[r2SCAN with half a core hole] amorphous-phase InGaZnO4, O atom (neighbours Ga at 1.89 Å (which has 4 O), Zn at 2.00 Å (4 O), Zn at 2.12 Å (4 O), Zn at 2.13 Å (4 O); 2.41 Å from the defect) at an O vacancy (charge 0; the missing O was bonded to 1 In and 3 Zn; nearest metals In at 1.5 Å, Zn at 2.0 Å, Zn at 2.1 Å, Zn at 2.2 Å and Ga at 3.9 Å) (remark: such values missed their lab check; a learned potential made the glass): shift of the onset of the O K-edge absorption (relative to the same atom without the defect) = -0.19 eV, shift of the centroid of the O K-edge absorption (relative to the same atom without the defect) = -0.26 eV